Computed values

| formula | symmetry | theory | alloy formation enthalpy from the R-3 parent compounds Cu2TeBr6 and Cu2TeI6 [meV per atom] |
|---|---|---|---|
| Cu2TeI5Br | P1, no. 1 | vdW-DF2 | 2.140 |
| Cu2TeI3Br3 | P1, no. 1 | vdW-DF2 | 2.569 |